wurtzite GaN (space group P63mc), Fe on Ga's site next to O on N's site, charge 0, spin 2, about Cs symmetry, nucleus: Ga with 4 N at 1.92 to 1.96 Å, 3.09 Å from the atom with the most spin, mean of 2 alike by r2SCAN on HSE06 geometries (remark: the isotropic part lacks core polarization; in a test radical the isotropic part was over 25% off the all-electron value) -> gallium-69 contact hyperfine constant 9.43 MHz, ⁶⁹Ga anisotropic hyperfine parameter b (A∥ = a + 2b) 0.75 MHz